Computed values

Formula, Space group, Theory, Remark, Result
Ca4Ti3GeO12, P21/c, DFT-r2SCAN, without LO-TO splitting, ω_max(Γ) 822 1/cm
Li2WO4·H2O, No. 4, "r2SCAN, of the electrons alone, at long wavelengths", -, index of refraction (n) 1.579; birefringence δ 0.037
Ca4OP2, No. 139, r2SCAN+rVV10, -, net spin moment 0.00 μB/atom
I2IrY2, No. 164, r2SCAN+rVV10, -, mass per unit volume 6.68 g/cm3; crystal binding energy relative to isolated atoms 5.05 eV per atom; electronic density of states at the Fermi level N(EF) 0.565 per eV per atom
YBi2O4Br, P4/mmm, the Wannier-Mott model (on r2SCAN's masses and permittivity), -, exciton Bohr radius (Wannier-Mott model) 11.0 angstrom; exciton binding energy Eb (Wannier–Mott model) 0.121 eV
AuNbPt, No. 44, DFT-PBEsol, -, E_form -0.48 eV per atom
BeCoNb4, No. 216, DFT-r2SCAN, -, net spin moment 0.22 μB/atom
K2RhCl5·H2O, Pnma, DFT-HSE06, -, calculated bandgap 3.09 eV
Zn2AlTeCl5, P1, r2SCAN+rVV10, -, mass per unit volume 3.14 g/cm3; crystal binding energy relative to isolated atoms 3.08 eV per atom
Bi5RbTe8, No. 12, r2SCAN+rVV10, -, E_form -0.37 eV per atom
Au2CaPt3, No. 191, DFT-r2SCAN, -, cell volume per atom 19.1 Å^3/atom
Br12Ca7Hg5O6, No. 6, r2SCAN+rVV10, -, E_form -1.82 eV per atom